Calculated properties

We ran GAM on GeSi₄Sn in I-4m2 (remark: without LO-TO splitting) and found that its highest zone-center phonon is 462 cm⁻¹.
When BaHBrCl in Pm (-1% biaxial strain in the (001) plane) is calculated with r2SCAN (remark: without LO-TO splitting), the highest zone-center phonon is 4374 cm⁻¹.